* cyclo[C(CHCH<sub>2</sub>)CH(O)CHCHCH]* + O* → cyclo[C(CHCH)CH(O)CHCHCH]* + OH* on Rh(100): r2SCAN+rVV10//rev-vdW-DF2 (remark: the same calculation in rev-vdW-DF2 missed its lab check) activation barrier from the separately adsorbed reactants 1.36 eV